{"compound": "interstitial H in amorphous In-Ga-Zn oxide (In:Ga:Zn = 1:1:2)", "system": "162-atom sample no. 3, Fermi level at the conduction band minimum, against ½H2", "method": "HISS", "remark": "a learned potential made the glass; not checked against measurements", "formation energy E^f[X^q] of the lowest-energy site, q = +1 [eV]": -0.62}
{"compound": "(110)-oriented aluminum with 6.7 × 10¹⁴ chlorine atoms/cm² added to its bare surface", "system": "recoil ejection of Cl from the surface, PKA: outermost Cl with 1 Cl–Al bond to the surface, E_PKA = 4.793 eV, direction: outward normal, cell: 0.90 nm², temperature: 0 K, one trajectory", "method": "r2SCAN molecular dynamics", "atomic-sphere magnetic moment of the Cl at t = 10.3 fs [μ_B]": 0.00, "atomic-sphere magnetic moment of the Cl at t = 22.6 fs [μ_B]": 0.00, "atomic-sphere magnetic moment of the Cl at t = 37.05 fs [μ_B]": 0.00, "atomic-sphere magnetic moment of the Cl at t = 51.19 fs [μ_B]": 0.00, "atomic-sphere magnetic moment of the Cl at t = 71.23 fs [μ_B]": 0.00, "atomic-sphere magnetic moment of the Cl at t = 94.31 fs [μ_B]": 0.31}
{"compound": "tetragonal ordered AlSb₀.₅As₀.₅", "space_group": "P4̄m2, No. 115", "system": "Wᵢ center, alloy with an ordered atomic arrangement", "method": "DD-RSH-CAM", "remark": "a lower state may be missing; this method missed its lab check on levels", "zero-phonon line (ZPL) for hole capture at q = 0 [eV]": 0.93, "Franck–Condon relaxation energy on hole trapping by the 0 charge state [eV]": 0.12, "⟨ħω⟩ (h⁺ capture, initial q = 0) [meV]": 33, "S (Huang–Rhys, lower bound) for h⁺ capture at q = 0": 3.7, "classical barrier height E_b for nonradiative h⁺ capture at q = 0 [eV]": 1.31, "photoluminescence peak energy for radiative recombination of a valence-band hole with the defect in charge state 0 [eV]": 0.80}
{"compound": "zinc-blende GaAs", "space_group": "F-43m", "system": "N on As's site next to Si on Ga's site, charge 0, spin 1/2, about Cs symmetry, nucleus: Ga with 1 N at 2.14 Å and 3 As at 2.49 to 2.52 Å, 3.3 Å from the atom with the most spin", "method": "hybrid DFT (HSE06)", "remark": "this charge is never the stable one; probably depends on the cell's size; rough, as it's sensitive to the k-mesh; the isotropic part lacks core polarization", "A_iso(⁶⁹Ga) [MHz]": 158, "axial hyperfine coupling constant b of ⁶⁹Ga (with A∥ = a + 2b) [MHz]": 5.31}
{"compound": "hydroxylated α-Al2O3(0001), with 15.3 bridging OH per nm²", "system": "band of the Al-O stretch of OH bonded to two Al (one mode per cell) at the reacting site after the step O-H* + O-SiMe2(NMe2)* → (O)2SiMe2* + HNMe2 (earlier: SiMe2(NMe2)2 binds at O-H and loses NMe2 as HNMe2), 1.4 nm² cell", "method": "r2SCAN+rVV10", "remark": "such values missed their lab check in r2SCAN+rVV10; the product may have lower forms; less sure, as it couples to atoms that were held", "harmonic wavenumber [1/cm]": 664}
{"compound": "SiO₂/Si(111) interface", "system": "Si atom (bonded to 4 Si at 2.36 to 2.42 Å; 2.4 Å from the defect's centre; 1.5 Å into the Si from the interface) at a Si vacancy (charge 0; 0.9 Å into the Si from the interface) in a stack", "method": "r2SCAN ΔSCF on HSE06 geometries", "remark": "atoms' shifts narrowly missed their lab check; one small model of the interface; the frozen core made Si's shifts 12% too large in test molecules", "Si 2p CLS vs. the same atom with the defect absent [eV]": -0.03}
{"compound": "the sublimation Ti2(iPr-amd)2Cl6(s) → Ti2(iPr-amd)2Cl6(g)", "system": "molecular crystal, space group P21/c, 2 formula units per primitive cell", "method": "rev-vdW-DF2", "remark": "this method missed its lab check on differences between like compounds; probably too high, as the crystal has no thermal expansion or disorder", "sublimation entropy ΔS_sub at 298 K and 1 bar [J/(mol K)]": 250}
{"compound": "gaseous ZrCl2(NEtMe)", "system": "name: dichloro(ethylmethylamido)zirconium", "method": "CCSD(T)//ωB97X-D3(BJ)", "remark": "not checked against measurements", "IP_vert [eV]": 6.87, "adiabatic ionization potential with rearrangement of the cation [eV]": 6.59, "vertical electron affinity (VEA) [eV]": 0.83, "adiabatic electron affinity [eV]": 0.91, "vertical photodetachment energy of the anion [eV]": 0.95}
{"compound": "baddeleyite-type hafnium(IV) oxide", "system": "(S_{O}–S_{O}) defect complex, charge +2, on the O site with 3 Hf at 2.04 to 2.14 Å, atom: S with 1 S at 2.07 Å, 4 Hf at 2.42 to 3.21 Å and 2 O at 2.63 to 2.67 Å, part of the defect", "method": "DFT (r2SCAN)", "QTAIM atomic charge of S in the ground state [e]": -0.54}
{"compound": "gas-phase dissociation AsH(NEtMe)2 → AsH(NEtMe) + NEtMe", "method": "ωB97M-V//ωB97X-D3(BJ)", "remark": "not checked against measurements", "energy required to break the bond at T = 0 K [eV]": 2.26}
{"compound": "reaction Al(N(CH3)2)2Cl* → Al(N(CH3)2)Cl* + N(CH3)2* on Al/Cu-terminated η2-CuAl(001) (axes b < c < a)", "method": "optB88-vdW//rev-vdW-DF2", "remark": "the same calculation in rev-vdW-DF2 missed its lab check; the barrier may be too low, as DFT didn't follow the whole path", "activation energy from the adsorbed reactant [eV]": 1.15, "apparent activation barrier, referenced to the gas-phase reactant [eV]": -2.25}
{"compound": "dissociation of adsorbed SiH₃CH₃ into adsorbed CH₃ and SiH₃ on Si-terminated NbSi₂(101̄2) with 5.2 preadsorbed I atoms per nm²", "system": "supercell area of 1.53 nm²", "method": "rev-vdW-DF2", "remark": "not checked against measurements; the surface itself rearranges; an adsorbed state may be short-lived; the layer rearranges into a higher form than its reference, and a lower one may exist", "ΔE_rxn (species adsorbed separately) [eV]": -0.62}
{"compound": "cubic TiRu", "space_group": "Pm3̄m, No. 221", "system": "Zr_{Ru} center", "method": "DFT (r2SCAN)", "QTAIM atomic charge q(Zr) [e]": 0.56, "atomic magnetic moment of zirconium [μ_B]": 0.54, "relaxation volume ΔV_rel [Å³]": 8.3, "minimum Zr-Ti distance [Å]": 2.72, "minimum Zr-Ru distance [Å]": 3.10}
{"compound": "periclase (magnesium monoxide)", "system": "Fe_{Mg} center, M_tot = 5 μ_B at q = +1, M_tot = 4 μ_B at q = 0", "method": "hybrid DFT (HSE06)", "remark": "such values missed their lab check", "photoluminescence linewidth at 0 K for recombination of a valence-band hole with the defect in charge state 0 [eV]": 0.72}
{"compound": "decomposition of surface-bound HCOOH to surface-bound CHOH and oxygen adatom on Rh(100)", "method": "harmonic transition-state theory on rev-vdW-DF2", "remark": "this method missed its lab check on barriers", "log10 of the forward rate coefficient in s⁻¹ at 200 °C": 3.1, "log10 of the forward rate coefficient in s⁻¹ at 300 °C": 4.6, "log10 of the forward rate coefficient in s⁻¹ at 400 °C": 5.7, "log10 of the reverse reaction rate per site in s⁻¹ at unit coverages and 300 °C": 4.6, "log10 γ at 300 °C, γ = reaction probability per gas-surface collision": -4.9}
{"compound": "NH₂ adlayer on Al-terminated tetragonal D0₂₃ ZrAl₃(110)", "system": "supercell area of 1.47 nm²", "method": "optB88-vdW//rev-vdW-DF2", "remark": "not checked against measurements; the surface itself rearranges", "mean formation energy per adsorbate at 10.2 per nm², against NH₃(g) and H₂(g) [eV]": -0.89}